DFT results

| Crystal | Space group | System | Functional | Result |
|---|---|---|---|---|
| Pd1 V1 | P4/mmm | - | DFT-PBEsol | bulk resistivity × MFP, directional mean 7.070 10⁻¹⁶ Ω m²; basal-plane resistivity scaling figure of merit (ρ0λ) 6.862 10⁻¹⁶ Ω m²; ρ0 × λ (∥ c) 7.528 10⁻¹⁶ Ω m²; isotropic Poisson ratio (VRH) 0.295; polycrystalline longitudinal sound velocity 6.160 km s⁻¹; shear sound speed (polycrystalline) 3.323 km s⁻¹ |
| RhPt2Zn | P4/mmm | - | DFT-PBEsol | bulk resistivity × MFP, directional mean 7.160 10⁻¹⁶ Ω m²; basal-plane resistivity scaling figure of merit (ρ0λ) 7.017 10⁻¹⁶ Ω m²; ρ0 × λ (∥ c) 7.463 10⁻¹⁶ Ω m²; isotropic Poisson ratio (VRH) 0.341; polycrystalline longitudinal sound velocity 4.695 km s⁻¹; shear sound speed (polycrystalline) 2.306 km s⁻¹ |
| N1 Pd1 V2 | R3m | - | DFT-PBEsol | bulk resistivity × MFP, directional mean 11.26 10⁻¹⁶ Ω m²; basal-plane resistivity scaling figure of merit (ρ0λ) 9.757 10⁻¹⁶ Ω m²; ρ0 × λ (∥ c) 16.26 10⁻¹⁶ Ω m²; isotropic Poisson ratio (VRH) 0.309; polycrystalline longitudinal sound velocity 6.776 km s⁻¹; shear sound speed (polycrystalline) 3.559 km s⁻¹ |
| Ru2Ni2GeSi | P4mm | on the lattice of Pt2Ni2GeSi | DFT (r2SCAN) | bulk resistivity × MFP, directional mean 20.22 10⁻¹⁶ Ω m²; basal-plane resistivity scaling figure of merit (ρ0λ) 19.88 10⁻¹⁶ Ω m²; ρ0 × λ (∥ c) 20.94 10⁻¹⁶ Ω m² |